Simulation summary

Q: What does HISS give for the W_{i} defect in 4H-carborundum (overall spin moment 0 μB when the defect charge is +4, 1 μB when it is +3) (remark: an unsure charge correction; such values missed their lab check)?
A: The vertical optical emission energy, conduction band to defect, charge +4 before capture is 2.66 eV and the vertical photoionization energy for hole emission from charge state +4 is 1.02 eV.

Q: What does HISS give for the Mg_{Hf} defect in monoclinic hafnium dioxide [P21/c] (overall spin moment 1 μB when the defect charge is -1, 0 μB when it is -2) (remark: one charge is never the lowest (negative U); such values missed their lab check)?
A: The vertical optical emission energy, conduction band to defect, charge -1 before capture is 3.38 eV and the optical ionization energy (vertical) for electron detrapping from charge -2 is 6.40 eV.

Task: estimate the DD-r²SCAN result for the O_{i} defect in alpha-gallium(III) nitride (overall spin moment 1 μB when the defect charge is +1, 0 μB when it is 0) (remark: the same atoms are lower as another defect; such values missed their lab check).
Answer: vertical optical emission energy, conduction band to defect, charge +1 before capture 1.31 eV, optical ionization energy (vertical) for electron detrapping from charge 0 3.59 eV, vertical luminescence energy for valence-band hole capture, initial defect charge 0 0.10 eV and vertical photoionization energy for hole emission from charge state +1 2.38 eV

Task: estimate the HSE06 result for the Te_{O} defect in monoclinic zirconium oxide (3-coordinate O site, mean O–Zr bond length 2.09 Å, spin-only moments 0 μB (charge 0) and 1 μB (charge -1)) (remark: the host also self-traps holes; such energies were too low in their lab check).
Answer: vertical luminescence energy for valence-band hole capture, initial defect charge -1 4.07 eV